Calculated properties

With transition-state theory on rev-vdW-DF2//r²SCAN+rVV10, we obtain for the reaction Hf(MeCp)2Me(OMe) → C14H19HfO* + H* (by C-H scission; Hf(MeCp)2Me(OMe) = methoxo(methyl)bis(methylcyclopentadienyl)hafnium) at a full inhibitor layer of acetylacetone (enol) (bound by Hacac → C5H7O2* + ½ H2; 2.5 per nm²), less one molecule per cell, on pristine Ru(0001) (1.57 nm² cell, gas at 10 Pa) (remark: not checked against measurements; assumes that the H is carried off; with estimated vibrations) a base-10 logarithm of the per-site net rate in s⁻¹ at 150 °C, assuming no competing reactions of -4.1, a base-10 logarithm of the per-site net rate in s⁻¹ at 250 °C, assuming no competing reactions of -4.2 and a base-10 logarithm of the per-site net rate in s⁻¹ at 350 °C, assuming no competing reactions of -4.2.
Calculations on the reaction CH3* + H* → CH4(g) (recombinative desorption) at the two atoms of one dimer (Si-CH3 and Si-H) on otherwise chlorine-terminated Si(001)-2×1 surface (2.36 nm² cell) with HSE06-D3(BJ)//r²SCAN+rVV10 with a ωB97M-V cluster correction (remark: not checked against measurements; the reference surface relaxed to a lower form) yield a reaction energy to the separated products of 2.22 eV, a reaction energy (to the adsorbed products, before desorption) of 1.98 eV and a desorption energy E_des of the gaseous product of 0.24 eV.